Simulation summary

Q: What does TPSS give for C1 Ga1 N1 Nb1 [P6̄m2] (in the ScNbCN lattice)?
A: The density of electronic states g(E) within roughly 0.2 eV on either side of the Fermi level is 0.572 states/eV per atom.

Task: estimate the rev-vdW-DF2 result for 2H-NbS₂ [P6₃/mmc] (uniaxial ε_[11̄00] = +1.5%, ε⊥ = 0).
Answer: density of electronic states g(E) within roughly 0.2 eV on either side of the Fermi level 0.928 states/eV per atom, strain energy per atom 2.154 meV atom⁻¹ and uniaxial normal stress (compression negative) 2.629 GPa

Q: What does LDA give for B1 Ni3 Sr1 [Imma]?
A: The density of electronic states g(E) within roughly 0.2 eV on either side of the Fermi level is 0.434 states/eV per atom.

Q: What does PBEsol give for Ag1 In2 Mg2 Pd1 Zr2 [P4̄m2]?
A: The density of electronic states g(E) within roughly 0.2 eV on either side of the Fermi level is 0.413 states/eV per atom.

Task: estimate the PBEsol result for Ce1 Ga1 [Cmcm] (-1% (001) biaxial strain) (remark: doubtful).
Answer: density of electronic states g(E) within roughly 0.2 eV on either side of the Fermi level 3.765 states/eV per atom

Q: What does LDA give for 1T-NbSe2 [P-3m1]?
A: The density of electronic states g(E) within roughly 0.2 eV on either side of the Fermi level is 0.525 states/eV per atom, the average vF is 5.347 10⁵ m/s and the energy relative to the 2H phase is 18.44 meV atom⁻¹.

Task: estimate the PBEsol result for Au2 Mn1 Sn1 [Fm3̄m] ([111] axis strained uniaxially by -1.5%).
Answer: density of electronic states g(E) within roughly 0.2 eV on either side of the Fermi level 0.319 states/eV per atom, average vF 7.676 10⁵ m/s, spin polarisation in the vicinity of the Fermi level -35.50 %, maximum site-projected spin moment 3.892 Bohr magnetons, spin-orbit-induced magnetic anisotropy energy (positive for an easy axis) -0.045 meV atom⁻¹ and MCA energy density (+ easy axis, − easy plane) -0.401 MJ/m³

Task: estimate the r2SCAN result for Hg1 Ir4 Tl3 [P4/mmm] (remark: doubtful).
Answer: density of electronic states g(E) within roughly 0.2 eV on either side of the Fermi level 0.467 states/eV per atom

Task: estimate the PBEsol result for Fe1 Ni3 V2 [P4/mmm].
Answer: density of electronic states g(E) within roughly 0.2 eV on either side of the Fermi level 0.875 states/eV per atom, spin polarisation in the vicinity of the Fermi level -0.11 %, maximum site-projected spin moment 2.429 Bohr magnetons, spin-orbit-induced magnetic anisotropy energy (positive for an easy axis) 0.024 meV atom⁻¹, MCA energy density (+ easy axis, − easy plane) 0.339 MJ/m³ and orbital magnetic moment μL of the most magnetic species 0.052 Bohr magnetons

Q: What does r2SCAN give for Pb1 Si3 [Pmmn]?
A: The density of electronic states g(E) within roughly 0.2 eV on either side of the Fermi level is 0.024 states/eV per atom.

Q: What does WC give for ordered Ge₀.₇₅Sn₀.₂₅C [Pm]?
A: The density of electronic states g(E) within roughly 0.2 eV on either side of the Fermi level is 0.265 states/eV per atom.

Task: estimate the r²SCAN+SOC result for C1 Ga1 Ti2 [R3m] ([11̄00] axis strained uniaxially by -2%).
Answer: density of electronic states g(E) within roughly 0.2 eV on either side of the Fermi level 0.299 states/eV per atom and average vF 4.666 10⁵ m/s